Computed values

Q: What does G0W0@r²SCAN give for Ba2Nb3O9 (P-3m1)?
A: The Fermi-level band narrowing in r2SCAN-based single-shot GW is 5 %, the occupied band width W<sub>occ</sub> (G0W0 starting from r²SCAN) is 0.48 eV and the quasiparticle residue Z<sub>F</sub> at the Fermi surface in G₀W₀ starting from r2SCAN is 0.63.

Q: What does r²SCAN give for LaMnSbO (P4/nmm) (temperature: 300)?
A: The 4ph scattering rate Γ<sub>4ph</sub> normalised by the total rate for heat-carrying modes at 300 K (BTE with r2SCAN force constants) is 7.1 % and the mean free path above which phonons carry half of the heat at 300 K (Boltzmann transport, r²SCAN) is 34.2 nm.

Q: What does r²SCAN give for KAsP2O7 (P21/c)?
A: The crystal density is 2.67 g/cm3, the E<sub>hull</sub> (compound itself excluded from the hull) is 23 meV atom⁻¹ and the atomisation energy per atom is 4.87 eV/atom.

Q: What does r²SCAN+U give for monoclinic Ca<sub>2</sub>AgNi<sub>2</sub>V<sub>2</sub>O<sub>8</sub>(AsO<sub>4</sub>) (P2<sub>1</sub>/c)?
A: The shear modulus G is 43 GPa and the elastic modulus is 114 GPa.